DFT results

With rev-vdW-DF2, we obtain for adsorbed Si3H8 on the silicon-terminated (110) surface of Mo3Si already bearing 3.7 N(CH3)2 per square nanometer (in-plane cell area 1.35 nm²) (remark: the layer rearranges into a higher form than its reference, and a lower one may exist; an adsorbate has partly split; the search may have missed a lower arrangement of the layer) a d(Si_ads–Mo_surf), shortest of 2.57 Å, a d_min(Si_ads-Si_surf) of 2.50 Å, a d(H_ads–Mo_surf), shortest of 1.82 Å, a maximum Si-H bond length within the adsorbate of 1.66 Å and a longest silicon-silicon bond length in the adsorbate of 2.86 Å.